First-principles data

Ca₂TiTcO₆ in #14 by HSE06 hybrid DFT => calculated least direct gap 2.41 eV
Mg₂Ga₂O₅ in #164 by r2SCAN meta-GGA => calculated least direct gap 1.73 eV